MoWSi3C5 (R3m) was studied in MACE-MPA-0 (machine-learned potential), where its bulk modulus equals 174 GPa.
PdRhFe (P4/nmm) was studied in MACE-MPA-0 (machine-learned potential), where its bulk modulus equals 179 GPa.
Within PBEsol, PdNi2Al (P4/mmm) is found to have a bulk modulus of 196 GPa.
CmO2 (Fm-3m) ((111) plane strained biaxially by -1%) was studied in PBEsol+U (remark: doubtful), where its DOS near EF (about ±0.2 eV) equals 0.559 states/eV per atom, its mean Fermi velocity ⟨vF⟩ equals 2.188 10⁵ m/s and its spin polarization P close to the Fermi level equals 100 %.
CoFe2Si (Fm-3m) was studied in PBEsol, where its DOS near EF (about ±0.2 eV) equals 1.168 states/eV per atom, its mean Fermi velocity ⟨vF⟩ equals 2.077 10⁵ m/s, its spin polarization P close to the Fermi level equals -66.49 %, its C11 equals 278.7 GPa, its C12 equals 232.4 GPa and its C44 equals 130.5 GPa.
Au7Ni (I4/mmm) was studied in BEEF-vdW, where its DOS near EF (about ±0.4 eV) equals 0.448 states/eV per atom.
NbTa3C5 (Cm) was studied in MACE-MPA-0 (machine-learned potential), where its bulk modulus equals 225 GPa.
Within MEAM (force field), L12 AlPt3 ((111) plane strained biaxially by +2%) is found to have a cell volume per atom of 15 A^3/atom.